First-principles data

compound & case & method & remark & out-of-plane IR intensity per cell [km/mol] \\
\hline
bare Si(100), with buckled dimers (p(2×2)) & band of the C-H stretch of CH2 bonded to C and N (mixed with the symmetric C-H stretch of CH3 bonded to N; the lower in wavenumber of 2 such; 2 modes per cell) at the reacting site after the step Hf(NEtMe)4 → Hf(NEtMe)3* + NEtMe*, 1.2 nm² cell & r²SCAN+rVV10 & not checked against measurements; this method's intensities are noisy on Si and Ge, and weak ones by twofold or more; the product may have lower forms & 26 \\